Q: What does GGA-PBEsol give for the (110) surface of Na3BrI2 in I4/mmm (9.4 Å film)?
A: The surface energy per unit area is 0.11 J/m².

Task: estimate the r²SCAN result for the (11-20) GaPd2La surface in R-3m (slab thickness = 8.8 Å).
Answer: mean density of states in a window of roughly ±0.2 eV centred on EF 0.641 states/eV per atom

Task: estimate the TM result for a 2D sheet of BiCuSeTe in R-3m (layer count 1).
Answer: conduction band minimum below the vacuum level 4.54 eV

Task: estimate the r²SCAN result for a neutral Co-on-Cr antisite in CrCo3 in P4/mmm (32-atom cell) (remark: doubtful).
Answer: mean density of states in a window of roughly ±0.4 eV centred on EF 0.837 states/eV per atom, spin polarisation of the electronic states near the Fermi level -31.74 %, cell spin magnetic moment 46.29 μB and largest single-site spin moment (m_max) 2.561 μB

Task: estimate the PET-OMat-S (machine-learned potential) result for the neutral iron vacancy in Mn2FeS4 in Cm (28-atom host supercell, chemical potentials taken from the elemental phases) (remark: doubtful).
Answer: defect formation enthalpy ΔHf 1.40 eV

Task: estimate the r²SCAN result for Ni2La2O5 in P42/m.
Answer: arithmetic mean of the Voigt and Reuss shear moduli 62.99 GPa, Hill-averaged Young's modulus 165.3 GPa, elastic constant C11 226.1 GPa, elastic constant C12 110.0 GPa, elastic constant C13 84.53 GPa and elastic constant C33 314.1 GPa

Q: What does HISS give for tantalum replacing niobium in RhIr2Nb in P4/mmm (25% Ta doping) (remark: doubtful: the k-mesh, or the interpolation on it, may be too coarse)?
A: The mean density of states in a window of roughly ±0.4 eV centred on EF is 0.231 states/eV per atom.

Q: What does r2SCAN+rVV10 give for Ni2PtCo in I-4m2?
A: The mean density of states in a window of roughly ±0.4 eV centred on EF is 0.947 states/eV per atom, the spin polarisation of the electronic states near the Fermi level is -70.06 % and the largest single-site spin moment (m_max) is 2.051 μB.

Task: estimate the vdW-DF3-opt2 result for chlorine replacing fluorine in cesium hexafluoroiodate(V) (CsIF6) in R-3 (1 of 18 replaced) (remark: doubtful: it includes the strain energy of another functional's geometry).
Answer: energy of substitution 2.04 eV

Task: estimate the r2SCAN+D3(BJ) result for AgAuZr6 in I4/mmm.
Answer: computed electronic band gap 0.00 eV

Q: What does DFT-LDA give for silver replacing magnesium in MnMgP in P4/nmm (1 of 8 replaced) (remark: doubtful: it includes the strain energy of another functional's geometry)?
A: The energy of substitution is 0.76 eV.

Task: estimate the rev-vdW-DF2 result for a sheet of SnSSe in P63mc (2 layers).
Answer: electron effective mass 0.34 m0

Q: What does MS-B86bl give for PdCo2Ti2 in P4/mbm?
A: The mean density of states in a window of roughly ±0.2 eV centred on EF is 0.934 states/eV per atom.

Q: What does GGA-PBEsol give for neutral gallium on the indium site in a sheet of Ga3InSe3S (periodic cell with 32 atoms)?
A: The conduction band minimum below the vacuum level is 4.05 eV.

Task: estimate the r²SCAN result for Sn2CdBeAs4 in I-42m.
Answer: unit-cell edge length a 5.904 Å, unit cell dimension c 11.50 Å, crystallographic density Dx 5.456 g/cm³, mean nearest-neighbour distance 2.407 Å and mean bond length at the Sn site for 4-fold coordination 2.633 Å

Q: What does HISS give for Bi2Ca4O in I4/mmm?
A: The computed widest DOS gap near the Fermi level EF is 1.738 eV and the computed energy gap between occupied and unoccupied states is 1.738 eV.

Task: estimate the PET-MAD-S 1.6 (machine-learned potential) result for MgSc4Zr in P4/mmm.
Answer: arithmetic mean of the Voigt and Reuss shear moduli 22.45 GPa, Hill-averaged Young's modulus 58.26 GPa, elastic constant C11 85.49 GPa, elastic constant C12 15.04 GPa, elastic constant C13 41.15 GPa and elastic constant C33 66.29 GPa

Q: What does GGA-PBEsol give for neutral gallium on the magnesium site in GaCu2Y3Mg3 in P31m (27-atom host supercell, chemical potentials taken from the elemental phases)?
A: The defect formation enthalpy ΔHf is -0.83 eV.

Task: estimate the r²SCAN result for indium replacing silicon in FeCrSi in F-43m (1 of 16 replaced).
Answer: unit-cell edge length a 5.338 Å, ⟨dNN⟩ (dopant site, 4-fold coordination) 2.463 Å and atomic volume change ΔΩ/Ω0 1.506 %

Q: What does mBEEF give for a slab cut parallel to the (001) plane of NiRuSi (about 10 Å thick, orientation given in the ordered crystal's axes, with iridium in place of the outermost nickel)?
A: The work function φ is 5.02 eV.

Q: What does r²SCAN give for the (001) surface of K2NiF4 in I4/mmm (19.4 Å film) (remark: not the ground state)?
A: The conduction band minimum below the vacuum level is 1.86 eV.

Task: estimate the r2SCAN+SOC result for the (001) InAu5Pd6 surface in Immm (slab thickness = 6.2 Å) (remark: doubtful).
Answer: mean density of states in a window of roughly ±0.2 eV centred on EF 0.378 states/eV per atom

Task: estimate the DFT-LDA result for neutral scandium on the gold site in AuNi2Sc in P4/mmm (32-atom host supercell, chemical potentials taken from the elemental phases) (remark: doubtful: it includes the strain energy of another functional's geometry).
Answer: defect formation enthalpy ΔHf 0.71 eV

Task: estimate the GGA-PBEsol result for Zn7Ti5Sc in R3m.
Answer: formation energy per atom -0.20 eV atom⁻¹